With r2SCAN molecular dynamics, we obtain for a knocked-on boron atom in BN (h-BN structure, bonded to 3 N, 192-atom cell, 0 K, r2SCAN+rVV10 lattice parameters, PKA direction [-0.54 -0.46 1 0.4] in four-index notation, 43° off-bond, 0.8 Å impact parameter on the B atom 5.0 Å ahead, individual trajectory, recoil energy 32.6 eV) a total number of atoms left in interstitial, off-lattice or antisite positions of 3, a like-atom replacement count of 0.00 and a distance between the initial and final positions of the primary knock-on atom (PKA) of 4.0 Å.